amorphous HfO2 with 6.7 OH per nm², reaction O-H* + HfCp(OMe)3 → O-Hf(C5H5)(OMe)2* + MeOH (HfCp(OMe)3 = (cyclopentadienyl)trimethoxohafnium) at a full inhibitor layer of bis(dimethylamino)dimethylsilane (bound by SiMe2(NMe2)2 + H* → SiC4H12N* + C2H7N; 1.7 per nm²), 1.19 nm² cell by r²SCAN+rVV10 (remark: includes a rearrangement of the surface; one patch of a glass that a learned potential made) => TS H···O distance, shorter reacting contact 1.11 angstrom, reacting H-O distance at the transition state (longer of two) 1.32 angstrom, TS Hf···O distance, shorter reacting contact 2.06 angstrom, reacting Hf-O distance at the transition state (longer of two) 2.25 angstrom
hydrogen-covered germanium (110) surface, reaction Ge2H6(g) + H* → GeH3* + GeH4(g) (exchange with a surface group; the molecule's Ge atom gives one of its own H atoms to the leaving group, and takes the surface's) at a surface Ge atom, 1.36 nm² surface cell by r²SCAN+rVV10 => change in activation energy on including ZPE, with the adsorbed state as the initial state -0.08 eV, ZPE contribution to the saddle-point energy relative to the separated reactants -0.07 eV, ZPE contribution to the adsorption energy of the precursor state before reaction 0.02 eV, change in zero-point energy from the separated reactants to the separated products -0.01 eV
reaction Cl2 + Si(OH)(SiH3)3 → SiCl(OH)(SiH3)2 + SiH3Cl in aqueous solution, undissociated solutes at 1 mol L⁻¹ in pure water, no explicit solvent molecules by r²SCAN-D4/SMD//B3LYP-D4 (remark: checked against only a few measurements) => ΔG_rxn at 25 °C -370.9 kJ mol⁻¹
magnesium–cobalt neutral-atom pair in isolation, lowest-energy state found, separate α and β spatial orbitals by scalar-relativistic MP2 (remark: unlike r2SCAN's) => net number of unpaired electrons at 1.6 Å 3, net number of unpaired electrons at 1.8 Å 1